With DFT (r2SCAN), we obtain for the (10-11) surface plane of Nb$_{2}$Mn$_{3}$Co (P6$_{3}$/mmc, #194) a surface formation energy of 2.48 J/m^2. With r2SCAN+rVV10, we obtain for the (201) surface plane of Sc$_{3}$Ir$_{5}$Si$_{2}$ (P4/mbm, #127) a surface formation energy of 2.30 J/m^2. With DFT (r2SCAN), we obtain for the (11-20) surface plane of Ba$_{5}$Zn$_{5}$In (P-6m2, #187) a surface formation energy of 0.56 J/m^2. Calculations on the (211) surface of CdZnGe2P4 (I-4) with r2SCAN+rVV10 yield a surface formation energy of 1.03 J/m^2. Calculations on the (001) surface of FeSbS (P21/c) (no spin) with DFT (r2SCAN) yield a surface formation energy of 1.11 J/m^2. With DFT (r2SCAN), we obtain for the (001) surface plane of Nd$_{2}$CuTe$_{4}$ (P2$_{1}$, #4) (remark: perhaps lowered by a distortion) a surface formation energy of 0.56 J/m^2. With DFT (r2SCAN), we obtain for the (010) surface plane of Li$_{16}$Ta$_{15}$PO$_{48}$ (Cm, #8) (remark: perhaps lowered by a distortion) a surface formation energy of 0.60 J/m^2. Calculations on the (10-10) surface plane of LiSrP (P6$_{3}$/mmc, #194) with r2SCAN+rVV10 yield a surface formation energy of 0.81 J/m^2. Calculations on the (221) surface of B2 NiGa (Pm-3m) (no spin) with DFT (PBEsol) yield a surface formation energy of 1.51 J/m^2. With r2SCAN+rVV10, we obtain for the (100) surface plane of GaGe$_{2}$Bi (I-42d, #122) a surface formation energy of 0.73 J/m^2. With DFT (r2SCAN), we obtain for the (011) surface plane of Rh$_{3}$Ge$_{4}$ (Pnma, #62) a surface formation energy of 1.16 J/m^2. Calculations on the (001) surface of Y2Ni5Cu5 (Pmmm) (no spin) with RPBE yield a surface formation energy of 1.38 J/m^2. Calculations on the (110) surface of AgHg2BS4 (Pmn21) with DFT (r2SCAN) yield a surface formation energy of 0.19 J/m^2. With DFT (r2SCAN), we obtain for the (210) surface plane of CsCl-type GdZn a surface formation energy of 1.24 J/m^2. With r2SCAN+D4, we obtain for the (041) surface plane of TiGeTe$_{4}$ (Cmc2$_{1}$, #36) (remark: may be polar) a surface formation energy of 0.23 J/m^2. Calculations on the (151) surface of NbMoB (Cmcm) with DFT (PBEsol) yield a surface formation energy of 3.35 J/m^2. Calculations on the (30-1) surface plane of Cu$_{2}$In$_{2}$TeS$_{3}$ (C2, #5) with r2SCAN+rVV10 yield a surface formation energy of 0.60 J/m^2. Calculations on the (101) surface plane of Sc$_{2}$Ni$_{3}$P$_{4}$ (Cmce, #64) (spin-unpolarized) with DFT (r2SCAN) yield a surface formation energy of 0.84 J/m^2. Calculations on the (101) surface of KBaVO4 (Pnma) with r2SCAN+rVV10 yield a surface formation energy of 0.63 J/m^2. Calculations on the (001) surface of Ba3In2Sn2 (Immm) with DFT (r2SCAN) yield a surface formation energy of 0.30 J/m^2. With DFT (r2SCAN), we obtain for the (10-14) surface plane of ordered Zr$_{0.5}$Ti$_{0.5}$C (R-3m, #166) a surface formation energy of 1.67 J/m^2. With r2SCAN+rVV10, we obtain for the (110) surface of InVO4 (I-4) (remark: perhaps lowered by a distortion) a surface formation energy of 0.75 J/m^2. Calculations on the (110) surface plane of ZrOS (P2$_{1}$3, #198) with DFT (r2SCAN) yield a surface formation energy of 0.95 J/m^2. With DFT (r2SCAN), we obtain for the (0001) surface plane of ReRu$_{3}$ (P6$_{3}$/mmc, #194) a surface formation energy of 2.92 J/m^2. With r2SCAN+rVV10, we obtain for the (101) surface of I3Br (P-1) a surface formation energy of 0.14 J/m^2. With DFT (r2SCAN), we obtain for the (10-2) surface plane of Tl$_{3}$BSe$_{3}$ (P2$_{1}$/m, #11) a surface formation energy of 0.15 J/m^2. With DFT (r2SCAN), we obtain for the (001) surface plane of Ni$_{5}$Al$_{6}$ (Immm, #71) (spin-unpolarized) a surface formation energy of 1.82 J/m^2. Calculations on the (211) surface plane of AuCu3-type YIn$_{3}$ with DFT-LDA yield a surface formation energy of 1.01 J/m^2. Calculations on the (001) surface of LiIn2PSe2 (I-4m2) with r2SCAN+rVV10 yield a surface formation energy of 0.49 J/m^2. With DFT (r2SCAN), we obtain for the (010) surface plane of Ti$_{2}$SnO$_{6}$ (Pnnm, #58) a surface formation energy of 1.14 J/m^2. Calculations on the (001) surface plane of Ag$_{7}$SeS$_{3}$ (Cm, #8) with DFT (r2SCAN) yield a surface formation energy of 0.34 J/m^2. Calculations on the (100) surface plane of BaSrGdNbO$_{6}$ (P2$_{1}$, #4) with r2SCAN+rVV10 yield a surface formation energy of 1.26 J/m^2.